DFT results

crystal & symmetry & theory & result \\
\hline
HoY$_{2}$Ag$_{3}$S$_{6}$ & #12 & r²SCAN+rVV10 & m$_{e}$* (DOS) 2.9 m0; N$_{c}$ at 300 K 1.2e+20 cm^-3; ΔE to next CB 0.05 eV; hole mass 0.65 m0; hole density-of-states effective mass 4.4 m0; effective density of states at the valence band edge at 300 K 2.3e+20 cm^-3 \\
C5H5Cl2CuNO & P21/c & r²SCAN+rVV10 & total magnetic moment per atom 0.0 μB/atom \\
LaPdPt$_{3}$B & #191 & r2SCAN & average QTAIM charge of La 1.71 e; average QTAIM charge of Pd -0.30 e; average QTAIM charge of Pt -0.58 e; average QTAIM charge of B 0.31 e \\
C$_{7}$H$_{6}$N$_{6}$O$_{6}$ & #2 & HSE06 & computed direct gap E$_{g}$^dir 2.77 eV; computed E$_{g}$ (with SOC) 2.71 eV \\
Ag$_{2}$Sb$_{3}$Te$_{3}$Se$_{2}$ & #139 & r²SCAN+rVV10 & mean atomic volume 29 Å³ per atom \\
Ca3Cr3(AsO4)4 & P21/c & r²SCAN+U & total magnetic moment per atom 0.0 μB/atom \\
PbZnInCl5 & C2/c & r²SCAN+rVV10 & Pb 6s orbital occupancy per atom 2.0; occupied Pb 6s band center relative to the valence band maximum -6.34 eV; Pb 6p orbital occupancy per atom 1.2; Zn 3d orbital occupancy per atom 10; occupied Zn 3d band center relative to the valence band maximum -5.92 eV; In 5s orbital occupancy per atom 2.0 \\
BaYCuFeO$_{5}$ & #99 & r²SCAN+U & effective mass of electrons 0.98 m0 \\
Ba$_{2}$Zn$_{3}$Ga$_{5}$ & #72 & r2SCAN & bare Drude plasma energy 4.15 eV; smallest principal value of unscreened ħω_p 3.77 eV; energy of the lowest plasmon mode 11.38 eV; LSPR quality factor −ε′/ε″ (λ = 633 nm) 0.10; absorptance averaged over the solar spectrum in the opaque limit 38 %; T$_{vis}$ of a 10 nm film 24 % \\
Ti2VGa & P4/mmm & r2SCAN & bare Drude plasma energy 2.77 eV; smallest principal value of unscreened ħω_p 2.50 eV; energy of the lowest plasmon mode 17.20 eV; absorptance averaged over the solar spectrum in the opaque limit 46 %; T$_{vis}$ of a 10 nm film 19 %; bandwidth of hyperbolic dispersion 0.00 eV \\
Fe4Rh5 & I4/mmm & r2SCAN & shortest Fe–Rh distance 2.61 Å \\
Ag$_{4}$AuZn & #38 & r2SCAN & Bader volume averaged over Ag sites 16.9 Å³; Bader volume averaged over Au sites 19.3 Å³; Bader volume averaged over Zn sites 14.1 Å³ \\